Simulation summary

C₁₆H₁₁ClO (P1), ε_biax = +1% in the (001) plane by HSE06+D3(BJ) -> calculated band gap 3.07 eV
Nb₃Ni₂ (P6₃/mmc), shear strain of +2.25% between the [112̄0] and [0001] directions by vdW-DF2 -> density of states within about 0.2 eV of the Fermi level 1.285 states/eV per atom
Sc₃Zr₃MnSb₂ (P6̄2m), under an applied pressure of 1 GPa by DFT-PBEsol -> density of states within about 0.2 eV of the Fermi level 1.227 states/eV per atom, spin polarisation near the Fermi level 7.70 %, largest spin moment on one atom 0.637 μB
CuTa₂Sb₃ (P4̄m2) by DFT-PBEsol -> calculated band gap 0.00 eV